According to r²SCAN+rVV10, the tetragonal Be1 Mo1 O4 (213) surface (I-4) (remark: may be polar) has a γ_surf of 0.58 J m⁻².
According to r2SCAN, the tetragonal Mo7 Nb1 (112) surface (P4/mmm) has a γ_surf of 2.99 J m⁻².
At the r2SCAN level, the monoclinic Ca2 N2 Sr1 (10-1) surface (C2/m) shows a γ_surf of 0.69 J m⁻².
According to r2SCAN, the orthorhombic Al2 Fe1 Os2 Ti1 (110) surface (Cmmm) has a γ_surf of 2.59 J m⁻².